bare TiN(100), reaction ZrCp(NMe2)3 → C11H22N3Zr* + H* (by C-H scission, with the H going to the surface's N; ZrCp(NMe2)3 = (cyclopentadienyl)tris(dimethylamido)zirconium), 1.16 nm² cell, gas at 10 Pa | transition-state theory on rev-vdW-DF2//r²SCAN+rVV10 (remark: this method missed its lab check on sticking probabilities; crowded by its periodic images; the product can fall back, so it assumes a further step that takes 1 s; with estimated vibrations) | lg(r_net / s⁻¹) per site, competing pathways excluded, T = 150 °C: -11.1 | lg(r_net / s⁻¹) per site, competing pathways excluded, T = 250 °C: -10.5 | lg(r_net / s⁻¹) per site, competing pathways excluded, T = 350 °C: -11.7 | lg(r_net / s⁻¹) per site, competing pathways excluded, T = 450 °C: -12.6
methyl-functionalized amorphous SiO₂ (model of SiOCH) with 2.8 Si-CH₃/nm² and 1.4 OH/nm², reaction O-[C3H9Si]* + AlHMe2 → O-AlHMe* + [C3H9Si]Me (AlHMe2 = hydridodimethylaluminium) at a full inhibitor layer of (dimethylamino)trimethylsilane (bound by SiMe3(NMe2) + H* → SiC3H9* + C2H7N; 0.7 per nm²), 1.45 nm² supercell | r²SCAN+rVV10 (remark: one patch of a glass that a learned potential made; the slab may have a lower form) | Bader partial charge on the reacting O atom in the transition-state structure: -1.73 e | Bader partial charge on the reacting Si atom in the transition-state structure: 2.89 e | Bader partial charge on the reacting Al atom in the transition-state structure: 2.42 e | Bader partial charge on the reacting C atom in the transition-state structure: -0.74 e
W(110) (clean surface), reaction CH3S* + H2 → MeSH + H* at a full inhibitor layer of methanethiol (bound by MeSH → CH3S* + ½ H2; 8.1 per nm²), 1.48 nm² supercell, gas pressure 10 Pa | transition-state theory on rev-vdW-DF2//r²SCAN+rVV10 (remark: r2SCAN+rVV10 missed its lab check on layers' densities and losses; a higher saddle may lie on the way) | Arrhenius activation energy referenced to the adsorbed state at 250 °C: 1.32 eV | log10 of the rate constant from the adsorbed state in s⁻¹ at 250 °C: -1.8 | common logarithm of the rate coefficient for the reverse process (per second) at 250 °C: 7.8 | log10 of the fraction of impinging molecules that react at 250 °C: -15.0
amorphous HfO₂ at a coverage of 6.7 OH/nm² after conversion of one O-H* site to O-Mo(NᵗBu)₂(NMe₂)* by Mo(NᵗBu)₂(NMe₂)₂ with release of HNMe₂, H2 adsorbed, 2.39 nm² supercell, gas pressure 10 Pa | transition-state theory on optB88-vdW//r²SCAN+rVV10 (remark: not checked against measurements; one patch of a glass that a learned potential made; the reference surface relaxed to a lower form) | lg θ_eq for molecular adsorption at 250 °C, with no reactions considered: -7.4
Cu(111) (clean surface), H2 adsorbed on a full inhibitor layer of butanoic acid (bound by nPrCOOH → C4H7O2* + ½ H2; 6.1 per nm²), 1.48 nm² supercell | rev-vdW-DF2//r²SCAN+rVV10 (remark: r2SCAN+rVV10 missed its lab check on layers' densities and losses) | adsorption energy of the intact molecule, negative when bound: 0.01 eV
Ru(0001) (clean surface), reaction SiH(NMe2)3 → Si(NMe2)3* + H* (SiH(NMe2)3 = tris(dimethylamino)silane) at a full inhibitor layer of butanethiol (bound by BuSH → C4H9S* + ½ H2; 5.7 per nm²), 1.57 nm² supercell, gas pressure 10 Pa | transition-state theory on optB88-vdW//r²SCAN+rVV10 (remark: not checked against measurements; from a constrained structure, not a true saddle; the final products' energy is unknown; the inhibitors move aside, over an unknown barrier; with estimated vibrations) | lg(r_net / s⁻¹) per site, competing pathways excluded, T = 150 °C: -68.1 | lg(r_net / s⁻¹) per site, competing pathways excluded, T = 250 °C: -55.9 | lg(r_net / s⁻¹) per site, competing pathways excluded, T = 350 °C: -47.5
bare Mo(110), reaction MoF6 → MoF4* + F* + F* at a full inhibitor layer of aniline (bound by aniline → C6H6N* + ½ H2; 2.6 per nm²), 1.54 nm² cell | r²SCAN+rVV10 (remark: not checked against measurements; the adsorbed precursor is ionized, so this holds only at about one per cell; the inhibitors move aside, over an unknown barrier) | barrier height measured from the adsorbed state: 0.83 eV